BaSrZr2O6 (space group Amm2) by SevenNet-0 (machine-learned potential) -> lowest zone-center optical phonon frequency (negative if imaginary) -32.48 cm^-1
RbLi6BiO6 (space group R-3m), on the lattice of KLi6BiO6 by GGA-PBE -> lowest zone-center optical phonon frequency (negative if imaginary) 84.53 cm^-1, relative permittivity ε_r (electronic contribution, averaged over directions) 3.882, direction-averaged n(0) 1.970
monoclinic Ge2SSe3 (space group C2, No. 5), +0.8% uniaxial strain along [001] by PET-MAD-S 1.6 (machine-learned potential) -> lowest zone-center optical phonon frequency (negative if imaginary) 60.80 cm^-1
Ruddlesden-Popper Ba2ZrS4, -1% biaxial strain in the (001) plane by DFT-LDA -> lowest zone-center optical phonon frequency (negative if imaginary) -89.99 cm^-1
rhombohedral bismuth triselenide, +3% biaxial strain in the (0001) plane, other dimensions held by DFT-LDA -> lowest zone-center optical phonon frequency (negative if imaginary) 41.62 cm^-1
tetragonal Fe4CoPt5 (space group P4/mmm, No. 123) by EAM (force field) -> lowest zone-center optical phonon frequency (negative if imaginary) 41.04 cm^-1
tetragonal LaLuGa2O6 (space group I-42m, No. 121) by SevenNet-l3i5 (machine-learned potential) -> lowest zone-center optical phonon frequency (negative if imaginary) -192.7 cm^-1
MnI2 (manganese diiodide), two-dimensional crystal by GGA-PBE -> lowest zone-center optical phonon frequency (negative if imaginary) 56.32 cm^-1